Calculated properties

C5FeS5 (space group C2/c) was studied in r2SCAN+rVV10, where its energy of formation equals 0.65 eV/atom.
Na2TeF6 (space group P-31c) was studied in PET-MAD-S 1.6+D3(BJ) (machine-learned potential), where its energy of formation equals -2.57 eV/atom.